* NbTiGe (I4/mmm), on the lattice of HfTiGe: HSE12s average DOS within approximately ±0.2 eV of the Fermi level 0.497 states/eV per atom
* Zr3Ni (P4/mmm): DFT-PBEsol average DOS within approximately ±0.2 eV of the Fermi level 0.767 states/eV per atom, average band velocity magnitude at EF 3.505 10⁵ m/s, G_VRH 46.77 GPa, modulus of elasticity (Hill average) 124.2 GPa, elastic constant C11 200.4 GPa, elastic constant C12 73.83 GPa
* Y2ScNiCu2Al3 (Amm2): DFT-PBEsol average DOS within approximately ±0.2 eV of the Fermi level 0.795 states/eV per atom
* L12 Pt3Pb: sX-LDA average DOS within approximately ±0.2 eV of the Fermi level 0.138 states/eV per atom